DFT results

| crystal | symmetry | functional | formation energy per atom [eV per atom] |
|---|---|---|---|
| hexagonal TlScS₂ | P6₃/mmc | TM | -1.48 |